{"compound": "trimethylsiloxy-functionalized α-cristobalite SiO2(101) (2.4 OSiMe3 and 2.4 OH per nm²) with adsorbed CF", "system": "not dissociated, surface concentration 0.61E14 cm-2", "method": "r²SCAN+rVV10", "remark": "not checked against measurements; distant slab atoms move, so it may depend on the cell's size; one of several forms of this termination; at best metastable, as a reacted form is lower in r2SCAN+rVV10", "binding energy to the surface (negative if bound) [eV]": -0.39}
{"compound": "the aqueous cleavage of the Ge-O bond of GeH2(GeH3)-OH (a cluster model of germanium) by water", "system": "3 further explicit waters, in pure water, associative path", "method": "LC-ωPBE-D3(BJ)/SMD//B3LYP-D4", "remark": "this method missed its lab check", "Gibbs free energy of activation ΔG‡ at 25 °C for the greatest climb from the reactants or any previously reached minimum [kJ mol⁻¹]": 101.3, "log10 of the per-bond transition state theory rate in s⁻¹ at 25 °C in pure H2O": -4.9}
{"compound": "clean (0001) surface of ruthenium", "system": "band of the C-H stretch of CH bonded to two C (one mode per cell) at the reacting site before the step C5H5* + H* → CpH (earlier: CpH dissociates at a bond to H), 1.0 nm² surface cell", "method": "rev-vdW-DF2", "average bond length for the stretching mode [angstrom]": 1.103}
{"compound": "rutile titanium dioxide", "space_group": "P42/mnm, tetragonal", "system": "substitutional Y on the Ti site, charge 0, spin 1/2, about C1 symmetry, nucleus: O with 3 Ti at 1.94 to 2.00 Å, 2.76 Å from the atom with the most spin", "method": "HSE06", "¹⁷O A-tensor eigenvalue of smallest magnitude [MHz]": -1.20, "¹⁷O HFC principal value Aii (second largest in magnitude) [MHz]": -1.42, "oxygen-17 hyperfine interaction tensor eigenvalue farthest from zero [MHz]": -12.7, "core spin-polarisation contribution to A_iso(¹⁷O) [MHz]": 3.00}
{"compound": "solid Ti(C8H14NO2)2(OtBu)2 (C8H14NO2 has SMILES CC1(C)COC(C(C)(C)[O-])=N1)", "system": "molecular crystal, space group P21/c, 4 formula units per primitive cell, hypothetical packing copied from the Zr analogue, an ordered model of a disordered crystal", "method": "r²SCAN+rVV10//rev-vdW-DF2", "remark": "the same calculation in rev-vdW-DF2 missed its lab check on differences between like compounds", "energy of sublimation in the static-lattice approximation [kJ mol⁻¹]": 140.7, "sublimation enthalpy at 298 K, estimated as the static lattice energy magnitude minus 2RT [kJ mol⁻¹]": 135.7}
{"compound": "niobium diboride", "space_group": "P6/mmm, hexagonal", "system": "F hopping between interstitial positions, fast-diffusion direction, which lies in the (001) plane, HF/H2 atmosphere at 1 bar per gas, dilute-limit model excluding compound formation", "method": "r²SCAN+rVV10 + harmonic transition-state theory on rescaled r²SCAN geometries and vibrations", "remark": "not checked against measurements; the real crystal is probably full of vacancies, unlike this ideal one", "log₁₀[Φ/(atoms m⁻¹ s⁻¹)] at 100 °C": -69.6, "log₁₀[Φ/(atoms m⁻¹ s⁻¹)] at 400 °C": -30.9, "log₁₀[Φ/(atoms m⁻¹ s⁻¹)] at 800 °C": -12.9}
{"compound": "an O vacancy with added F near the interface of Al2O3 on Ga-terminated GaAs(001)", "system": "0.1 Å into the amorphous Al2O3 from interface 1, the upper cation-terminated (001) face of GaAs against Al2O3", "method": "r2SCAN", "remark": "one site in one model; one charge is only metastable; the same calculation in HSE06 missed its lab check", "E(+1/0) − EV, with EV of GaAs [eV]": 1.55, "E(+1/-1) − EV, with EV of GaAs [eV]": 0.91}
{"compound": "amorphous mixed oxide of indium, gallium and zinc in the atomic proportions 10:1:1", "system": "O atom (bonded to 3 In and 1 Zn; 2.53 Å from the defect) at interstitial H (charge -1; as H on metal; nearest metals In at 1.9 Å, In at 2.0 Å, Zn at 2.5 Å, In at 3.0 Å and In at 3.6 Å)", "method": "r2SCAN", "remark": "not checked against measurements; a learned potential made the glass; usually not the lowest form at this charge; without the cell's charged background, about 0.2 eV higher per unit of positive charge; with the core hole its sign may differ", "ΔEB(O 1s, initial state) with respect to the pristine-film O average [eV]": -0.09, "ΔEB(O 1s, initial state) with respect to the same site in the defect-free cell [eV]": -0.32}